Calculated properties

crystal	system	method	remark	nuclear quadrupole interaction constant C_Q(¹¹⁵In) [MHz]	η$_Q$
amorphous phase of InGaZnO$_4$ (3 K/ps quench)	In atom (bonded to 5 O; 3.90 Å from the defect) at an O vacancy holding one H (charge -1; as H on metal; the missing O was bonded to 2 In, 1 Ga and 1 Zn; nearest metals In at 1.3 Å, In at 2.1 Å, Ga at 2.3 Å, Zn at 2.7 Å and Ga at 3.4 Å)	r²SCAN	such values missed their lab check, which had only other elements; a learned potential made the glass; metals trap two of the electrons, and in HSE06 such forms are almost never as stable as charge +1	-241	0.80